At the HISS level, the (110) face of Sc4NiCu3 (space group P4/mmm) (thickness t = 11.2 Å) shows a density of states within about 0.2 eV of the Fermi level of 0.579 states/eV per atom. According to r2SCAN, a neutral Sb vacancy in Zr2Sb (space group I4/mmm) (30-atom cell, Zr-rich) has a formation energy of 2.43 eV. According to LDA, substitutional Ru on the Cr site (Ru(Cr)) in C15 TiCr2 (1/16 substitution) has a density of states within about 0.4 eV of the Fermi level of 0.716 states/eV per atom. At the r2SCAN+rVV10 level, a neutral P vacancy in Na2Li2SrP2 (space group R-3m) (49-atom cell) shows a calculated gap between filled and empty levels of 0.000 eV. According to r2SCAN+SOC, the (100) face of YbCu2Si2 (space group I4/mmm) (thickness t = 5.9 Å) (remark: doubtful: it includes the strain energy of another functional's geometry) has a surface energy of 1.66 J/m². According to PBEsol, Cs4Cl3Br (space group I4/mmm) (remark: doubtful) has a hole mass (harmonic mean over directions) of 1.417 m_e. According to PBEsol, MgPt2Al (space group I4/mmm) has a lowest optical phonon at the zone centre (negative if imaginary) of 73.21 cm⁻¹. According to HSEsol, a 2D sheet of VSn2S2Se4 (space group Cm) (2 ML) has a magnetic moment of 0.11 μB per atom. At the r2SCAN level, Au8CdCu5Zn2 (space group Cm) (far pair) (remark: doubtful) shows an interaction energy of the pair (negative for attraction) of -0.325 eV. At the LDA (VWN) level, the (100) surface of HfAgZn (space group I4mm) (7.6 Å film) (remark: doubtful: it includes the strain energy of another functional's geometry) shows a surface energy of 1.91 J/m². According to r2SCAN+D3(BJ), a 2D sheet of Zr3S3Se2Te (space group Cm) (2 ML) (remark: doubtful) has an electron affinity of 5.12 eV. According to PBEsol, the (110) surface of AgZn2Ga (space group P4/mmm) (4.8 Å film) has a density of states within about 0.2 eV of the Fermi level of 0.292 states/eV per atom. According to HSE06, the (100) face of RbK2OsO4 (space group I-4m2) (thickness t = 6.3 Å) has a magnetic moment of 0.12 μB per atom. According to HSE06, Co substituting for Sn in Ta3Sn (space group Pm-3n) (12.5% Co) has a density of states within about 0.4 eV of the Fermi level of 0.788 states/eV per atom. At the mBEEF level, CaRhSi (space group P4/nmm) shows a calculated band gap of 0.00 eV. At the MS-B86bl level, the (10-10) face of FeGa2Al6 (space group P-62m) (thickness t = 6.1 Å) shows a magnetic moment of 0.14 μB per atom. According to HSE06, a neutral Ti-on-Pb antisite (site 2 of 3) in Pb3Zr2TiO9 (space group P3m1) (30-atom cell) has a calculated widest gap near the Fermi level of 2.405 eV, a calculated gap between filled and empty levels of 0.843 eV, a net spin moment of the cell of 2 μB and a largest spin moment on one atom of 1.465 μB. At the r2SCAN level, TaSi2 (space group P3_112) shows a lattice constant a of 4.781 Å and a lattice constant c of 6.560 Å. At the MS-B86bl level, UHg2 (space group P6/mmm) (remark: doubtful: it includes the strain energy of another functional's geometry) shows a formation energy of 0.11 eV per atom. In the lab, it shows a formation enthalpy of -3.9 kcal/mol, or -0.0564 eV/atom. According to HSEsol+SOC, the (11-20) face of HfTiNbN3 (space group P3m1) (thickness t = 4.6 Å) (remark: doubtful: it includes the strain energy of another functional's geometry) has a surface energy of 2.97 J/m². According to PBEsol, ThPtIn (space group P-62m) has a density of states within about 0.4 eV of the Fermi level of 0.503 states/eV per atom. According to HSE06, the (11-20) face of GaAlP2 (space group R-3m) (thickness t = 7.7 Å) has an ionization energy of 5.60 eV. At the r2SCAN+D3(BJ) level, a neutral Zn vacancy in Y3Zn4Ga4 (space group C2/m) (33-atom cell, from the pure elements) (remark: doubtful: it includes the strain energy of another functional's geometry) shows a formation energy of 1.35 eV. At the mBEEF level, a neutral H interstitial (H(i)) in Hf4C3Sb (space group P6_3/mmc) (vs. pure elements, 48 atoms/cell) (remark: doubtful: it includes the strain energy of another functional's geometry) shows a formation energy of 0.88 eV.